DFT results

r²SCAN run on amorphous In-Ga-O with In:Ga = 2:1, Ga atom (bonded to 5 O; 3.55 Å from the defect) at an O vacancy holding two H (charge 0; as two H on metals; the missing O was bonded to 2 In and 1 Ga; nearest metals Ga at 1.9 Å, In at 2.0 Å, In at 2.1 Å, In at 3.4 Å and In at 3.8 Å) (remark: such values missed their lab check; a learned potential made the glass; the structure isn't a minimum in HSE06; includes a lasting rearrangement of the glass) finished: gallium-71 quadrupolar coupling C_Q = -9.0 MHz, EFG tensor asymmetry = 0.45
r2SCAN ΔSCF on r2SCAN+rVV10 geometries run on clean Al(111) surface, surface Al atom (bonded to 9 Al, and to Al of the adsorbate; level with the adsorbate-free surface's top heavy atom; one of 2 alike) beside the adsorbed product of the step AlHMe2 → AlMe2* + H*, coverage 0.91 per nm² (remark: its lab check passed, but had no case like this; the product may have lower forms) finished: Al 2p3/2 binding energy (referenced to the Fermi level, calibrated to one measured line) = 72.46 eV, XPS chemical shift of Al 2p3/2 from the substrate component = -0.19 eV, initial-state Al 2p3/2 chemical shift referenced to the substrate signal = -0.18 eV, Al 2p3/2 final-state shift vs. the substrate line = -0.01 eV
transition-state theory on PBEsol run on a single B adatom on Rh(111) (remark: the same calculation in r2SCAN+rVV10 missed its lab check on barriers) finished: hopping rate per path in the easiest direction at 25 °C = 26000 s⁻¹, hopping rate per path in the easiest direction at 100 °C = 1.4e+06 s⁻¹, hopping rate per path in the easiest direction at 250 °C = 1.3e+08 s⁻¹, hopping rate per path in the easiest direction at 400 °C = 1.6e+09 s⁻¹
PBE0-D3(BJ)/SMD//B3LYP-D4 run on aqueous-phase oxidation by H2O2 of the Si-H bond in silicon modeled as a SiH(SiH3)2-H cluster, 2 further explicit waters, etchant at 1 mol/L, multistep oxidation (remark: this method missed its lab check) finished: G(reactant complex) − G(separated reactants) at 25 °C = 28.2 kJ mol⁻¹, ΔG‡(TS1) vs. separated reactants (Si–O formation, 25 °C) = 120.0 kJ mol⁻¹, ΔG of the adduct intermediate with respect to the separate reactants at 25 °C = 111.9 kJ mol⁻¹, Gibbs free energy change from the free reactants to the second transition state (H–O bond forms as the Si–H and O–O bonds break) at 25 °C = 131.2 kJ mol⁻¹, product-complex free energy at 25 °C, referenced to the free reactants = -388.1 kJ mol⁻¹
LAK on r2SCAN geometries run on amorphous In-Zn-O with In:Zn = 1:2, H atom (neighbours Zn at 1.66 Å (which has 3 O), Zn at 1.72 Å (5 O); nearest O at 2.39 and 2.65 Å) at interstitial H (charge -1; as H on metal; nearest metals Zn at 1.7 Å, Zn at 1.7 Å, Zn at 2.6 Å, Zn at 2.7 Å and Zn at 2.9 Å) (remark: such values missed their lab check, which had only other elements; a learned potential made the glass; usually not the lowest form at this charge; includes a lasting rearrangement of the glass) finished: ²H quadrupolar coupling constant (C_Q) = -0.040 MHz, EFG tensor asymmetry = 0.84
RPBE run on diffusion of the pair of substitutional Ni and a vacancy on Si sites along the (114)[1-10] symmetric tilt grain boundary in C11b MoSi2 (remark: not checked against measurements; may be too low, as the bulk's cell is small) finished: E_seg relative to the same defect in bulk MoSi2 (negative = bound) = -4.88 eV
r²SCAN run on interstitial Ru in amorphous MgAl2O4, charge 0, mean over cells' lowest sites (remark: this method missed its lab check; a learned potential made the glass) finished: distance from Ru to its nearest neighbor = 2.10 Å
TASK run on a Si vacancy with added 3 H near the interface of SiO2 on 4H-SiC(11-20), 2.3 Å into the 4H-SiC from interface 1 (remark: one site in one model; shallow levels aren't counted) finished: stable charge state q at EF = EV (4H-SiC) = 0.00 e, equilibrium defect charge with EF aligned to the bottom of the conduction band of 4H-SiC = -1 e
GGA-PBEsol run on (101) surface of α-cristobalite SiO2 with 4.9 Q³ silanols/nm², band of the Si-O stretch of OH bonded to Hf and Si (one mode per cell) at the reacting site after the step O-SiMe3* + HfCl4 → O-HfCl3* + SiMe3Cl (earlier: SiMe3(NMe2) binds at O-H and loses NMe2 as HNMe2), 1.6 nm² cell (remark: not checked against measurements; the product may have lower forms; less sure, as it couples to atoms that were held) finished: per-cell infrared absorption intensity for light polarized normal to the surface = 28 km/mol
r2SCAN+rVV10 run on hydroxylated bixbyite In2O3(111), with 3.4 bridging OH per nm², reaction O-SnCl3* + H2O → O-SnCl2(OH)* + HCl (co-reactant's ligand exchange; following O-H* + SnCl4 → O-SnCl3* + HCl; the grafted Sn is bonded to one O and one OH of the surface), 1.78 nm² cell (remark: this method missed its lab check on barriers; no saddle was found; the barrier may be largely the molecule's release from another site) finished: activation energy from the adsorbed state = 1.65 eV
r2SCAN+rVV10 run on a shorted capacitor of wurtzite AlN (0001) between Pt(111) electrodes, 8 cation planes thick, fcc Pt strained to fit the film, abrupt single-domain model, with 2/3 N added for each outermost cation at its top interface, polarized toward the top interface (remark: not checked against measurements; an electrode reconstructed) finished: out-of-plane electric field in the film (negative when opposite to the polarization) = -1.3 MV/cm
GGA-PBEsol run on 4H-SiC(0001), with one OH on each top Si atom, band of the rock of CH3 bonded to Si (mixed with the antisymmetric Si-C stretch of CH3 bonded to Si; Si-C stretch of CH3 bonded to Si; the 3rd highest in wavenumber of 3 such; 2 modes per cell) at the reacting site after the step O-H* + SiMe3(NMe2) → O-SiMe3* + HNMe2, 1.0 nm² cell (remark: not checked against measurements; an idealized termination; the product may have lower forms) finished: per-cell infrared absorption intensity for light polarized normal to the surface = 0.3 km/mol
HSE run on Ge vacancy near the SiO2/Si0.75Ge0.25(110) interface (Si0.75Ge0.25 strained to Si), 2.8 Å into the Si0.75Ge0.25 from interface 1, at a site bonded to 4 Si (remark: one site in one model; a metastable level; the defect moves or rebonds away from this site; a nearby site is lower; a lower state of another sort isn't counted; its rebonding leaves an atom further out short of a bond; not converged with the cell's size; this method missed its lab check) finished: Et − Ev (-2/-3), Si0.75Ge0.25 = 0.65 eV, distance below the Si0.75Ge0.25 CBM of the Fermi level at which charge states -2 and -3 have equal formation energy = 0.25 eV, trap energy ET − EV for the -2/-3 transition, with respect to the a-SiO2 valence band = 4.47 eV, (-2/-3) charge transition level below the CBM of amorphous SiO2 = 3.01 eV
HSE06 on r2SCAN geometries run on amorphous Ga-Zn-O with Ga:Zn = 1:5, O atom (bonded to 4 Zn; 2.71 Å from the defect) at an O vacancy holding one H (charge -1; as H on metal; the missing O was bonded to 1 Ga and 2 Zn; nearest metals Ga at 1.5 Å, Zn at 1.5 Å, Zn at 1.9 Å, Zn at 3.1 Å and Zn at 3.2 Å) (remark: such values missed their lab check; a learned potential made the glass; it may ionize in a larger cell; metals trap two of the electrons, and in HSE06 such forms are almost never as stable as charge +1) finished: C_Q(¹⁷O) = -1.57 MHz
ωB97M-V/SMD//B3LYP-D4 run on OH⁻-mediated Si–Si scission of SiF3-SiF3 (a cluster representing silicon) in aqueous medium, 3 further explicit waters, etchant at 1 mol/L, associative path (remark: this method missed its lab check; the vibrations don't confirm a saddle) finished: relative Gibbs energy of the third transition state (Si-O bond formation, 25 °C, separated reactants = 0) = -89.4 kJ mol⁻¹
HISS run on O-deficient site (V_O) with added F close to the a-La2O3/a-SiO2 interface, 6.1 Å into the amorphous La2O3 from interface 1 (remark: one site in one model; a metastable level in HSE06; includes a wider rearrangement of the stack; involves a charge at which the stack's own anions bond to each other; the same calculation in HSE06 missed its lab check) finished: trap energy ET − EV for the +3/+2 transition, with respect to the a-La2O3 valence band = 2.36 eV